Simulation summary

tantalum palladium sulfide (Ta$_2$PdS$_6$) [C2/m]; HSE12; density of states within about 0.4 eV of the Fermi level: 0.020 states/eV per atom